We ran DFT (r2SCAN) on an In atom (bonded to 6 O at 2.11 to 2.34 Å) in a-In-Zn-O (cation ratio In:Zn = 1:1) (no defects, quench #4) (remark: such values missed their lab check, which had only other elements; a learned potential made the glass) and found that its ¹¹⁵In C_Q is -112 MHz and its quadrupole asymmetry parameter η is 0.65.